DFT-r2SCAN run on InGaZnO4 [P2/m], P on O's site, with its cations ordered, on the O site with 2 Ga + 2 Zn neighbours at a mean 2.03 Å, net spin 0 μB at charge +1 and 1 μB at charge 0, in a metastable form at charge +1 (remark: one charge is never the lowest (negative U); this method missed its lab check) finished: E(0/+1) - E_VBM = 1.14 eV, E_CBM - E(0/+1) = 0.65 eV
r2SCAN+rVV10 with spin–orbit coupling run on vanadium on B's site in free-standing monolayer h-BN (remark: such values missed their lab check) finished: E(0/+1) - E_VBM = 0.73 eV, charge-state transition energy E(+1/0) on the absolute vacuum scale = -5.31 eV, E(−1/0) - E_VBM = 3.74 eV, charge-state transition energy E(0/-1) on the absolute vacuum scale = -2.30 eV
DFT-HSE06 run on B-ditantalum pentoxide, Cu_Ta center (remark: less sure for a partly filled d or f shell; a charge may not be stable; the host's gap is unsure; this method missed its lab check) finished: E(+2/+3) - E_VBM = 0.51 eV, E_CBM - E(+2/+3) = 4.25 eV, E(−4/−3) - E_VBM = 4.50 eV, E_CBM - E(−4/−3) = 0.26 eV
DFT-HSE06 run on O on S's site in free-standing monolayer SnS (puckered) (remark: the defect holds the carrier little better than the perfect sheet does; the same atoms are lower as another defect; such values missed their lab check) finished: E(−2/0) - E_VBM = 2.32 eV, E_CBM - E(−2/0) = -0.09 eV, charge-state transition energy E(0/-2) on the absolute vacuum scale = -2.89 eV